Simulation summary

PET-OMat-S+D3(BJ) (machine-learned potential) run on Mg5ZnSTe5 [P3m1] finished: formation energy = -0.82 eV per atom
SevenNet-l3i5 (machine-learned potential) run on Ti5Co4Ag [P4/mmm] finished: bulk modulus = 141 GPa